Crystal	Symmetry	System	Theory	Result
Ti2CrCo	P4/mmm	-	HSE06	calculated band gap 0.00 eV
AuIn<sub>2</sub>Sn<sub>2</sub>Sb	P2/c	superlattice with 2/2 periodicity	r2SCAN+D3(BJ)-ATM	volume 27.3 Å³/atom